PBE gives the magnesium zinc oxide Mg2Zn3O5 in R-3m, rhombohedral (under 6 GPa) a directionally averaged hole effective mass (harmonic mean) of 1.201 m_0.
CHGNet 0.3.0 (machine-learned potential) gives the lithium zinc cadmium phosphide Li2ZnCdP2 in P-4m2, tetragonal (uniaxially strained by -2% along [100]) a strain energy of 0.640 meV per atom and a uniaxial stress (tension positive) of -0.672 GPa.
PBEsol predicts that the vanadium zinc germanide VZn2Ge in P4/mmm, tetragonal (constrained to the HfZn2Ge lattice) has a magnetic moment per atom of 0.34 μ_B/atom.
MACE-MPA-0 (machine-learned potential) predicts that the magnesium cadmium tin oxide MgCdSn2O6 in Pmn2_1, orthorhombic has a wavenumber of the lowest-lying optical phonon at the Brillouin zone centre (negative if imaginary) of -47.76 cm-1.